Calculated properties

Q: What does r2SCAN+rVV10 give for polar orthorhombic (Pca21) Hf0.5Zr0.5O2 with Sc on 6.25% of the cation sites and compensating vacancies on 1.56% of the O sites (clamped to the polar phase's (001) plane at -1% biaxial strain, in its own lowest orientation, one quasi-random Hf15Zr15Sc2O63 cell) (remark: not checked against measurements)?
A: The smallest of the three pseudocubic lattice parameters is 4.990 Å, the intermediate axis length of the pseudocubic unit cell is 5.107 Å and the longest pseudocubic lattice constant is 5.189 Å.